Simulation summary

When a 2D sheet of Sn3SSe5 (isotropic in-plane strain of +2%) is calculated with r²SCAN, the harmonic mean of the directional hole effective masses is 0.410 mₑ, the E_strain is 8.741 meV per atom and the average in-plane stress (tensile positive) is 1.585 N/m.
We ran LDA on tetragonal ordered Ba0.5Sr0.5Hf0.5Ti0.5O3 in P4/nmm, tetragonal ((001) plane strained biaxially by -2.25%) (remark: doubtful) and found that its harmonic mean of the directional hole effective masses is 1.318 mₑ.
When monoclinic YSc2N3 in P21/m, monoclinic is calculated with r²SCAN, the harmonic mean of the directional hole effective masses is 0.363 mₑ.
We ran LDA on GaAl7P8 in Pm (+2% uniaxial strain along [010]) and found that its harmonic mean of the directional hole effective masses is 0.398 mₑ.
We ran PBE on monoclinic ordered Hf0.25Ti0.75O2 in Pm, monoclinic ((001)-plane biaxial strain: +2%, cell clamped out of plane) and found that its harmonic mean of the directional hole effective masses is 2.390 mₑ.
When LuGa2AlSe6 in R3 is calculated with PBEsol, the harmonic mean of the directional hole effective masses is 0.721 mₑ.
We ran PBE on rhombohedral RbLuAsI in R3m, rhombohedral and found that its harmonic mean of the directional hole effective masses is 0.785 mₑ.
We ran PW91 on monoclinic GeSi2O6 in C2, monoclinic (remark: doubtful) and found that its harmonic mean of the directional hole effective masses is 3.400 mₑ.
When monoclinic ordered Sc0.125Ga0.5Al0.375N in Pm, monoclinic is calculated with mBJ, the harmonic mean of the directional hole effective masses is 0.855 mₑ.
We ran PBE on ZrSiN2O in Cc (remark: doubtful) and found that its harmonic mean of the directional hole effective masses is 1.931 mₑ.
We ran LAK on trigonal ordered K1.5Na0.5TeO4 in P-3m1, trigonal (remark: doubtful) and found that its harmonic mean of the directional hole effective masses is 2.722 mₑ.
When monoclinic ScInSi2O7 in C2/c, monoclinic is calculated with AM05, the harmonic mean of the directional hole effective masses is 2.721 mₑ.